At the r2SCAN-D4//ωB97X-D3(BJ) level, the gas-phase ion-pair formation e⁻ + Mo(NtBu)Br2 → Mo(NtBu)Br⁺ + Br⁻ + e⁻ (remark: not checked against measurements) shows a thermochemical onset at 0 K of 7.59 eV.